Computed values

At the r2SCAN level, RuFeIrSi (space group F-43m) shows a computed bandgap of 0.00 eV.

According to PBEsol, MgPb2Sn3Te6 (space group C2/m) has a bulk elastic modulus of 46 GPa.

According to r2SCAN, Bi substituting for Sn in Sn2GeTe4 (space group P-1) (1 in 10) has a substitutional energy of 0.05 eV.

According to MACE-MPA-0 (machine-learned potential), Sn3Mg4 (space group Immm, orthorhombic) has a cell volume per atom of 23.8 Å^3/atom.

At the PET-OMAD-S (machine-learned potential) level, Mo3Sc15N16F2 (space group C2, monoclinic) (middle pair) shows a pair interaction energy (negative = attractive) of 0.812 eV.

According to PBEsol, GdSr2O4 (100) (space group Pbam, orthorhombic) (6.1 Å film) has an average nearest-neighbour interatomic distance of 2.259 Å, a z_max − z_min of the slab's atomic positions of 5.070 Å and a min. internuclear distance of 2.120 Å.

According to r2SCAN, the Ti_Al defect in silver aluminum telluride (space group I-42d, tetragonal) (25% Ti) has a total spin moment m_s of the cell of 1 Bohr magnetons and a maximum atom-resolved spin moment of 0.959 Bohr magnetons.

At the HSE03+SOC level, GaInZn (001) (space group C2/m, monoclinic) (17.9 Å film) shows an E_vac − E_F of 4.06 eV.

At the HSE06 level, Sc2Rh4Zn2B (space group I4/mmm) shows a cell volume per atom of 14.2 Å^3/atom.

According to PBEsol, SnTa5 (010) (space group Cmmm, orthorhombic) (6.8 Å film) has a γ_surf of 3.27 J m⁻².

At the DD-RSH-CAM level, Mn substituting for B in BN (space group F-43m) (1 in 27) (remark: doubtful: differences from other cells or methods may come from unequal k-meshes, smearings or other settings) shows a maximum atom-resolved spin moment of 3.841 Bohr magnetons.

According to HSE06, Ag2Sc2C (11-20) (space group R-3m, rhombohedral) (9.7 Å film) has a computed bandgap of 0.00 eV.

According to DD-RSH-CAM, the Nb_Si defect (site 2 of 4) in silica (space group P1, triclinic) (5% Nb) (remark: doubtful: differences from other cells or methods may come from unequal k-meshes, smearings or other settings) has a maximum atom-resolved spin moment of 0.505 Bohr magnetons.

At the r2SCAN level, Br substituting for N in zinc-blende GaN (space group F-43m) (1 in 16) shows a lattice parameter a of 4.594 Å, an average distance from the dopant site to its 4 nearest neighbors of 2.555 Å and a per-atom volume change ΔV/V_0 of 6.534 %.

At the r2SCAN level, the Ni_Ir defect in IrBaNaH6 (space group F-43m, cubic) (1 in 4) shows a lattice parameter a of 7.736 Å, an average distance from the dopant site to its 6 nearest neighbors of 1.562 Å and a per-atom volume change ΔV/V_0 of -1.844 %.

At the PBEsol level, Al substituting for Pd in B2 PdCu (space group Pm-3m) (1 in 16) shows a density of states N(E) averaged over approximately E_F ± 0.4 eV of 0.599 states/eV per atom.

At the LDA level, Pb6SnGeSe8 (space group Cm, monoclinic) (remark: doubtful: it includes the strain energy of another functional's geometry) shows an excess enthalpy over a mechanical mixture of C2/m Pb3GeSe4 and C2/m SnPb3Se4 of -0.075 meV per atom.

At the rev-vdW-DF2 level, Bi2Se2Te (space group Immm, orthorhombic) (remark: doubtful: it includes the strain energy of another functional's geometry) shows a ΔH_f of -0.22 eV atom⁻¹. When Bi2Se2Te (R-3m) is measured, the formation enthalpy is -128 kJ/mol.

According to MACE-MPA-0 (machine-learned potential), the Sb_Bi defect in Bi6In8Mg (space group R-3, rhombohedral) (1 in 12) has a substitutional energy of -0.10 eV.

According to r2SCAN, ZrAgZnSn (space group Pmmm) has a lattice parameter a of 4.113 Å, a unit cell dimension b of 4.225 Å and a c of 4.390 Å.

According to SevenNet-0 (machine-learned potential), terbium(III) oxide (0001) (space group P-3m1, trigonal) (11.5 Å film) has a γ_surf of 0.77 J m⁻².

According to r2SCAN, CoRu2Mn3As3 (010) (space group Amm2, orthorhombic) (5.5 Å film) has an average nearest-neighbour interatomic distance of 2.470 Å, a z_max − z_min of the slab's atomic positions of 4.125 Å and a min. internuclear distance of 2.409 Å.

At the PBEsol level, Ti8CoNi3 (space group C2/m) (remark: doubtful: it relaxed to a cell whose proportions differ from the given one's by over 8%) shows a density of states N(E) averaged over approximately E_F ± 0.4 eV of 0.902 states/eV per atom, a maximum zone-centre phonon frequency ω_max of the modelled cell of 328.7 cm-1 and an excess enthalpy over a mechanical mixture of I4/mmm Ti2Co and I4/mmm Ti2Ni of 0.450 meV per atom.

At the HSE06 level, FeB4 (space group P63/mmc) shows a computed bandgap of 0.00 eV. Measurements on FeB4 (phase not stated) find a band gap of 0 eV (a metal, no gap).